Compound	Space group	Functional	Calculated largest energy gap near the Fermi level [eV]	Calculated energy of the lowest unoccupied state relative to the highest occupied state [eV]
RbCN5O2	P1	HSE06	4.495	4.495